r²SCAN+rVV10 run on freestanding (101)-oriented tetragonal Hf0.5Zr0.5O2 (P42/nmc) thin film with a thickness of 5 cation layers, orientation given in the axes of a 3.6 × 3.6 × 5.2 Å cell, Hf planes alternating with Zr planes, 1 NH3 per surface, in-plane cell area 45 Å² (remark: not checked against measurements; it may have no barrier to the lower form; only metastable) finished: surface energy (mean of both faces, relative to the crystal and free NH3 at 0 K) = 1.0 J/m², energy relative to the bulk monoclinic (P21/c) phase and free NH3 at 0 K = 380.8 meV per cation, energy change from the bare film (per NH3 taken up, negative if favorable) = -1.382 eV, energy above the lowest structure found for this film = 17 meV per cation
rev-vdW-DF2 run on Ni2Si (No. 62), (101)-oriented surface, outer planes as cut: Ni/Ni/Ni/Si at depths of 0.0/0.3/0.4/0.7 Å, axes: 5.0 × 3.7 × 7.0 Å (remark: not checked against measurements) finished: surface energy (at mid-range chemical potentials) = 2.7 J/m², surface energy (Si-poor limit) = 2.5 J/m², surface energy (Si-rich limit) = 3.0 J/m²
HSE06 on r²SCAN+rVV10 geometries run on unsupported 5-cation-layer HfO2 (110) slab cleaved from the monoclinic P21/c phase, nothing adsorbed on either face (remark: not checked against measurements) finished: surface energy (mean of both faces) = 1.7 J/m², energy relative to the bulk monoclinic (P21/c) phase = 816.4 meV per cation, magnitude of the difference between its faces' vacuum levels = 0.04 eV
LDA on r²SCAN+rVV10 geometries run on a free-standing (112) film of 12 cation layers cut from tetragonal (P42/nmc) ZrO2, indexed on a 3.6 × 3.6 × 5.2 Å cell, bare (remark: not checked against measurements) finished: surface energy (mean of both faces) = 1.8 J/m², energy relative to the bulk monoclinic (P21/c) phase = 407.0 meV per cation, energy of the crystal that it was cut from relative to the bulk monoclinic (P21/c) phase = 54.7 meV per cation, magnitude of the difference between its faces' vacuum levels = 0.00 eV
rev-vdW-DF2 run on WAl5 (No. 182), (10-12)-oriented surface, outer planes as cut: AlW/Al2/Al2/Al2 at depths of 0.0/0.5/1.0/1.5 Å (remark: not checked against measurements) finished: surface energy (at mid-range chemical potentials) = 2.2 J/m², surface energy (Al-poor limit) = 2.2 J/m², surface energy (Al-rich limit) = 2.2 J/m²
r²SCAN+rVV10 on rescaled PBEsol geometries run on Rh (Fm-3m), (465) surface, unreconstructed, vicinal to (111) (remark: not checked against measurements; run without spin, though a magnetic state lies lower) finished: surface energy = 2.9 J/m²
PBEsol on r²SCAN+rVV10 geometries run on freestanding anatase (I41/amd) TiO2 (100) slab with 8 cation layers, 2×1 in-plane cell, uptake of 2 NH3 per face per 72 Å² (remark: not checked against measurements) finished: surface energy (mean of both faces, relative to the crystal and free NH3 at 0 K) = 0.4 J/m², energy change from the bare film (per NH3 taken up, negative if favorable) = -0.724 eV
RPBE//rev-vdW-DF2 run on ZrAl3 (No. 139), (112)-oriented surface, outer planes as cut: AlZr/Al2/AlZr/Al2 at depths of 0.0/0.7/1.4/2.1 Å, axes: 4.0 × 4.0 × 17.3 Å (remark: not checked against measurements) finished: surface energy (at mid-range chemical potentials) = 1.7 J/m²
RPBE on rescaled PBEsol geometries run on Mo (No. 229), (855)-oriented surface, non-reconstructed, misoriented from the (211) plane (remark: not checked against measurements) finished: surface energy = 2.8 J/m² [measured: Mo (Im-3m): mean surface energy = 1.96 J/m² (solid-vapor, at the melting point)]
LDA on r²SCAN+rVV10 geometries run on freestanding (10-10)-oriented film of wurtzite GaN (P63mc, 6 cation layers thick), 2×1 in-plane cell, uptake of 2 NH3 per face per 33 Å² (remark: not checked against measurements) finished: surface energy (mean of both faces, relative to the crystal and free NH3 at 0 K) = -0.3 J/m², energy relative to the bulk wurtzite (P63mc) phase and free NH3 at 0 K = -48.6 meV per cation, energy change from the bare film (per NH3 taken up, negative if favorable) = -2.267 eV
one-shot HSE06 on r²SCAN+rVV10 orbitals and geometries run on free-standing rock-salt (Fm-3m) MgO(110) slab with 10 cation layers, after in-plane lattice relaxation, areas referred to the as-cut slab, bare surfaces (remark: not checked against measurements) finished: surface energy (mean of both faces) = 2.2 J/m², energy relative to the bulk rock salt (Fm-3m) phase = 344.9 meV per cation
rev-vdW-DF2 run on Rh2Si (No. 62), (102)-oriented surface, outer planes as cut: Rh/Rh/Si/Si at depths of 0.0/0.5/0.7/0.9 Å, axes: 5.5 × 3.9 × 7.4 Å (remark: not checked against measurements) finished: surface energy (at mid-range chemical potentials) = 2.2 J/m², surface energy (Si-poor limit) = 2.4 J/m², surface energy (Si-rich limit) = 2.1 J/m²
r²SCAN on r²SCAN+rVV10 geometries run on unsupported 7-cation-layer slab model of the rutile (P42/mnm) GeO2 (001) surface, nothing adsorbed on either face (remark: not checked against measurements) finished: surface energy (mean of both faces) = 2.3 J/m², energy relative to the bulk rutile (P42/mnm) phase = 812.0 meV per cation, magnitude of the difference between its faces' vacuum levels = 0.00 eV
rev-vdW-DF2 run on CuAl (C2/m), (201) surface, outer planes as cut: AlCu/Al/Al/Al2Cu at depths of 0.0/0.1/0.8/1.6 Å, axes: 12.1 × 4.1 × 6.9 Å (remark: not checked against measurements) finished: surface energy (at mid-range chemical potentials) = 1.7 J/m², surface energy (Al-poor limit) = 1.8 J/m², surface energy (Al-rich limit) = 1.7 J/m²
optB88-vdW//rev-vdW-DF2 run on PtSi (No. 62), (100)-oriented surface, outer planes as cut: Pt/Pt/Si/Si at depths of 0.0/0.1/1.0/1.9 Å, axes: 5.7 × 3.6 × 6.0 Å (remark: not checked against measurements) finished: surface energy (at mid-range chemical potentials) = 1.7 J/m²
LDA on rescaled PBEsol geometries run on Ti (No. 194), (01-19)-oriented surface, non-reconstructed, misoriented from the (0001) plane (remark: not checked against measurements) finished: surface energy = 2.3 J/m² [measured: Ti (Im-3m): mean surface energy = 1.7 J/m² (high temperature, near melting point)]